First-principles data

(2×1)-reconstructed silicon (100) surface with one fluorine atom bonded to each dimer atom, one impact of a neutral 5 eV F atom, normal incidence, aimed 0.1 Å from the highest Si atom, on a line passing 0.59 Å from an F 1.5 Å above the top and 0.10 Å from an Si at the top, slab at 0 K, depths below the host's highest atom, negative above it | r²SCAN molecular dynamics (remark: the total energy wasn't well conserved; one trajectory, not a mean) | instantaneous projectile kinetic energy (t = 80.2 fs): 1.59 eV | instantaneous projectile kinetic energy (t = 101.6 fs): 0.50 eV | instantaneous projectile kinetic energy (t = 169.9 fs): 0.40 eV | instantaneous projectile kinetic energy (t = 264 fs): 0.46 eV | instantaneous projectile kinetic energy (t = 276.6 fs): 0.12 eV | instantaneous projectile kinetic energy (t = 349.1 fs): 1.32 eV
a-SiO₂ with surface Si–CH₃ groups (4.1 nm⁻²), one impact of a neutral 15 eV Ar atom, incident along the surface normal, impact point 0.1 Å from the centre of the widest gap among the topmost atoms, path 1.83 Å from O at 1.7 Å below the top and 1.53 Å from O at 2.5 Å below the top, substrate at 0 K, snapshot at maximum force on the projectile | r²SCAN molecular dynamics (remark: the total energy wasn't well conserved; one trajectory, not a mean; a learned potential made the glass) | E_kin of the projectile: 4.62 eV
β-Si3N4(0001) with 6.0 NH2 and 6.0 NH per nm², after 4.0 exchanges per nm² of NH2 for F, one impact of a neutral 50 eV Ar atom, incident along the normal, aimed at a point 0.1 Å from the highest Si atom, on a line that passes 0.54 Å from H 0.8 Å above the top and 0.95 Å from N at the top, slab at 0 K, depths below the host's highest atom, negative above it | r²SCAN molecular dynamics (remark: one trajectory, not a mean) | instantaneous projectile kinetic energy (t = 29.5 fs): 15.60 eV | instantaneous projectile kinetic energy (t = 31.7 fs): 10.72 eV | instantaneous projectile kinetic energy (t = 57.2 fs): 2.53 eV | instantaneous projectile kinetic energy (t = 74.9 fs): 2.66 eV | instantaneous projectile kinetic energy (t = 92.5 fs): 2.95 eV | instantaneous projectile kinetic energy (t = 126 fs): 3.06 eV
MgO(100) surface without adsorbates, one impact of a neutral 25 eV Ar atom, perpendicular impact aimed 0.62 Å off a top O and 1.48 Å off a top Mg, slab held at 0 K, depths counted downward from the highest host atom, negative above it | r²SCAN molecular dynamics (remark: the total energy wasn't well conserved; one trajectory, not a mean) | instantaneous projectile kinetic energy (t = 84.4 fs): 0.68 eV | instantaneous projectile kinetic energy (t = 122.9 fs): 4.45 eV | instantaneous projectile kinetic energy (t = 136.2 fs): 5.56 eV | instantaneous projectile kinetic energy (t = 148.5 fs): 6.10 eV | instantaneous projectile kinetic energy (t = 172.2 fs): 6.27 eV
amorphous Al₂O₃ with no surface termination, one impact of a neutral 25 eV Ar atom, incidence: normal, impact parameters: 0.79 Å (O, 0.6 Å deep) and 0.88 Å (Al, 1.2 Å deep), slab temperature: 0 K, depth origin: topmost host atom, positive downward | r²SCAN molecular dynamics (remark: one trajectory, not a mean; a learned potential made the glass) | instantaneous projectile kinetic energy (t = 56.5 fs): 1.54 eV | instantaneous projectile kinetic energy (t = 78 fs): 1.67 eV | instantaneous projectile kinetic energy (t = 99.2 fs): 1.71 eV | instantaneous projectile kinetic energy (t = 122.4 fs): 1.71 eV | instantaneous projectile kinetic energy (t = 143.9 fs): 1.72 eV | instantaneous projectile kinetic energy (t = 167 fs): 1.72 eV
clean Cu(111), one impact of a neutral 25 eV Xe atom, incidence: normal, impact parameters: 0.71 Å and 1.90 Å (two first-layer Cu atoms), slab temperature: 0 K, depth origin: topmost host atom, positive downward | r²SCAN molecular dynamics (remark: one trajectory, not a mean) | instantaneous projectile kinetic energy (t = 60 fs): 5.81 eV | instantaneous projectile kinetic energy (t = 100.9 fs): 0.28 eV | instantaneous projectile kinetic energy (t = 230.2 fs): 1.07 eV | instantaneous projectile kinetic energy (t = 334.4 fs): 3.39 eV | instantaneous projectile kinetic energy (t = 391.3 fs): 3.50 eV | instantaneous projectile kinetic energy (t = 478.9 fs): 3.28 eV
TiN(100) surface without adsorbates, one impact of a neutral 25 eV H atom, normal incidence, aimed 0.1 Å from the highest Ti atom, along a line passing 0.10 Å from Ti 0.2 Å below the top and 0.10 Å from N 2.2 Å below the top, slab at 0 K, depths measured down from the host's highest atom, negative above it | r²SCAN molecular dynamics (remark: the pseudopotentials make the closest collision's repulsion too high; one trajectory, not a mean; leaves out the loss to the electrons, which may be larger) | instantaneous projectile kinetic energy (t = 5.5 fs): 24.82 eV | instantaneous projectile kinetic energy (t = 6.4 fs): 24.30 eV
ML WSe₂, one impact of a neutral 50 eV Ar atom, polar angle 0°, impact parameter 1.12 Å relative to the outermost Se and 1.16 Å relative to W 1.7 Å below the top, 0 K, depth referenced to the highest host atom (negative above) | r²SCAN molecular dynamics (remark: one trajectory, not a mean) | instantaneous projectile kinetic energy (t = 0.8 fs): 50.02 eV | instantaneous projectile kinetic energy (t = 5 fs): 49.93 eV | instantaneous projectile kinetic energy (t = 9.2 fs): 49.17 eV | instantaneous projectile kinetic energy (t = 13.5 fs): 45.40 eV | instantaneous projectile kinetic energy (t = 18.1 fs): 33.86 eV | instantaneous projectile kinetic energy (t = 20.2 fs): 27.51 eV
Mo(110)-(2×1)-O, 0.5 ML O in threefold hollow sites, one impact of a neutral 15 eV Ar atom, impact along the surface normal, aimed at 0.1 Å from the centre of the broadest gap between the top-lying atoms, b = 1.57 Å relative to Mo 0.1 Å below the top and b = 1.60 Å relative to Mo 0.1 Å below the top, slab at 0 K, depths from the host's highest atom, sign negative above it | r²SCAN molecular dynamics (remark: one trajectory, not a mean) | instantaneous projectile kinetic energy (t = 57.1 fs): 0.60 eV | instantaneous projectile kinetic energy (t = 78.1 fs): 2.60 eV | instantaneous projectile kinetic energy (t = 96.1 fs): 3.25 eV | instantaneous projectile kinetic energy (t = 111.1 fs): 3.43 eV | instantaneous projectile kinetic energy (t = 126.1 fs): 3.47 eV | instantaneous projectile kinetic energy (t = 141.1 fs): 3.46 eV
amorphous InGaZnO₄ with no surface termination, one impact of a neutral 25 eV Ar atom, incidence: normal, impact parameters: 0.86 Å (O, 2.0 Å deep) and 1.02 Å (Zn, 2.0 Å deep), slab temperature: 0 K, depth origin: topmost host atom, positive downward | r²SCAN molecular dynamics (remark: one trajectory, not a mean; a learned potential made the glass) | instantaneous projectile kinetic energy (t = 70.7 fs): 2.34 eV | instantaneous projectile kinetic energy (t = 88.7 fs): 2.39 eV | instantaneous projectile kinetic energy (t = 106.7 fs): 2.40 eV | instantaneous projectile kinetic energy (t = 124.7 fs): 2.40 eV | instantaneous projectile kinetic energy (t = 142.5 fs): 2.40 eV
freestanding graphene, one impact of a neutral 15 eV Ar atom, incidence: normal, impact parameters: 1.10 Å and 1.11 Å (two first-layer C atoms), slab temperature: 0 K, depth origin: topmost host atom, positive downward | r²SCAN molecular dynamics (remark: one trajectory, not a mean) | instantaneous projectile kinetic energy (t = 1.3 fs): 15.02 eV | instantaneous projectile kinetic energy (t = 9 fs): 14.64 eV | instantaneous projectile kinetic energy (t = 16.9 fs): 11.80 eV | instantaneous projectile kinetic energy (t = 27.2 fs): 2.74 eV | instantaneous projectile kinetic energy (t = 29.7 fs): 1.27 eV | instantaneous projectile kinetic energy (t = 63.5 fs): 1.35 eV
freestanding monolayer h-BN, one impact of a neutral 50 eV Ar atom, incident at 75° from the normal, on a line that passes 1.75 Å from N at the top and 1.78 Å from B at the top, slab at 0 K, depths below the host's highest atom, negative above it | r²SCAN molecular dynamics (remark: one trajectory, not a mean) | instantaneous projectile kinetic energy (t = 108.9 fs): 45.56 eV
fluorinated monoclinic HfO2(-111), with 18.3 F per nm², one impact of a neutral 75 eV Ar atom, incident along the normal, aimed at a point 0.1 Å from the middle of the widest gap between the top atoms, on a line that passes 1.73 Å from F 1.0 Å above the top and 1.85 Å from F 0.3 Å above the top, slab at 0 K, depths below the host's highest atom, negative above it | r²SCAN molecular dynamics (remark: one trajectory, not a mean) | instantaneous projectile kinetic energy (t = 0.7 fs): 75.03 eV | instantaneous projectile kinetic energy (t = 4.1 fs): 75.01 eV | instantaneous projectile kinetic energy (t = 7.5 fs): 74.61 eV | instantaneous projectile kinetic energy (t = 11 fs): 72.48 eV | instantaneous projectile kinetic energy (t = 14.5 fs): 62.88 eV | instantaneous projectile kinetic energy (t = 19.5 fs): 10.31 eV